Compound, Symmetry, Case, Theory, Remark, Result
clean (110) surface of copper, -, "C atom (in C2H6Al; bonded to 3 H and Al) of the adsorbed product of the step AlMe3 → AlMe2* + Me*, coverage 0.93 per nm²", RPBE ΔSCF on r2SCAN+rVV10 geometries, "its lab check passed, but had no case like this; the product may have lower forms", "C 1s BE (vs. EF, one-point calibration to experiment) 283.43 eV"
argutite (GeO2), -, "Cu-for-Ge substitution (CuGe), charge +1, spin 2, about C2v symmetry, nucleus: O with 2 Ge at 1.83 to 1.87 Å and 1 Cu at 1.90 Å, 1.9 Å from the atom with the most spin, mean of 2 alike", HSE06, -, ¹⁷O principal hyperfine coupling constant (smallest in magnitude) -9.00 MHz; principal component of A(¹⁷O) with the second-largest magnitude -9.55 MHz; principal component of A(¹⁷O) with the largest absolute value -31.4 MHz; core contribution to the ¹⁷O Fermi contact term 5.93 MHz
monoclinic As2Se3, P21/c, "Er on As's site, on the 4e site with 3 Se neighbours at a mean 2.42 Å", HSE06, this charge state isn't settled, "minimum Er–Se interatomic distance in charge state +2 2.78 Å; Er off-site displacement, q = +2 1.25 Å; minimum Er–Se interatomic distance in charge state 0 2.74 Å; Er off-site displacement, q = 0 0.70 Å; minimum Er–Se interatomic distance in charge state -2 2.79 Å; Er off-site displacement, q = -2 0.71 Å"
"hydroxylated α-cristobalite SiO2(101) (single silanols, 4.9 OH/nm²)", -, "band of the symmetric C-H stretch of CH3 bonded to C (3 modes per cell) at the reacting site after the step O-HfCl3* + tBuOH → O-HfCl2(OtBu)* + HCl (earlier: HfCl4 binds at O-H and loses Cl as HCl), 1.6 nm² cell", r2SCAN+rVV10, such values missed their lab check in r2SCAN+rVV10; the product may have lower forms, intensity-weighted band centre (harmonic) 3010 cm-1; Morse-corrected vibrational frequency 2883 cm-1; harmonic wavenumber with deuterium substituted for hydrogen 2163 cm-1